Calculated properties

crystal, space group, theory, mixing energy relative to Cu2GaBSe4 and Cu2GaBS4 in the Ama2 structure [meV per atom]
Cu2GaBSe3S, #6, DFT (PBEsol), 2.992
Cu2GaBSe2S2, #40, DFT (PBEsol), 7.25